First-principles data

At the r²SCAN+rVV10 level, a free-standing (100) film of 6 cation layers cut from polar orthorhombic (Pca21) Hf0.5Zr0.5O2 (polar axis c, Hf and Zr in alternate planes, with 2 × (O added as a peroxide) on each face per 26 Å² cell) (remark: not checked against measurements) shows a vertical distance from cation layer 1 to cation layer 2, counted from the surface with positive bound charge of 2.626 Å, a vertical distance from cation layer 2 to cation layer 3, counted from the surface with positive bound charge of 2.640 Å, a vertical distance from cation layer 3 to cation layer 4, counted from the surface with positive bound charge of 2.635 Å, a vertical distance from cation layer 4 to cation layer 5, counted from the surface with positive bound charge of 2.639 Å and a vertical distance from cation layer 5 to cation layer 6, counted from the surface with positive bound charge of 2.637 Å.
At the r²SCAN+rVV10 level, a free-standing HfO2 slab (parent phase: monoclinic P21/c, orientation: (-111), cation layers: 8) (H2O coverage of 4 per 44 Å² on each side) (remark: not checked against measurements) shows a distance between cation planes 1 and 2, counting inward from the surface (average of top and bottom faces) of 3.128 Å, a distance between cation planes 2 and 3, counting inward from the surface (average of top and bottom faces) of 3.137 Å, a distance between cation planes 3 and 4, counting inward from the surface (average of top and bottom faces) of 3.137 Å and a distance between cation planes 4 and 5, counting inward from the surface (average of top and bottom faces) of 3.136 Å.
At the r²SCAN+rVV10 level, a free-standing (011) film of 8 cation layers cut from monoclinic (P21/c) ZrO2 (2×1 cell, bare) (remark: not checked against measurements) shows a distance between cation planes 1 and 2, counting inward from the surface (average of top and bottom faces) of 1.286 Å, a distance between cation planes 2 and 3, counting inward from the surface (average of top and bottom faces) of 2.272 Å, a distance between cation planes 3 and 4, counting inward from the surface (average of top and bottom faces) of 1.496 Å and a distance between cation planes 4 and 5, counting inward from the surface (average of top and bottom faces) of 2.183 Å.
According to r²SCAN+rVV10, a (0001)-cut slab of B4 (wurtzite, P63mc) AlN with 6 cationic layers and vacuum on both sides (OH⁻/H⁺ adsorbed on the positive/negative polar surface, 4 of each per 2×2 supercell of area 33 Å²) (remark: not checked against measurements) has a vertical distance from cation layer 1 to cation layer 2, counted from the surface with positive bound charge of 2.910 Å, a vertical distance from cation layer 2 to cation layer 3, counted from the surface with positive bound charge of 2.508 Å, a vertical distance from cation layer 3 to cation layer 4, counted from the surface with positive bound charge of 2.519 Å, a vertical distance from cation layer 4 to cation layer 5, counted from the surface with positive bound charge of 2.517 Å and a vertical distance from cation layer 5 to cation layer 6, counted from the surface with positive bound charge of 2.525 Å.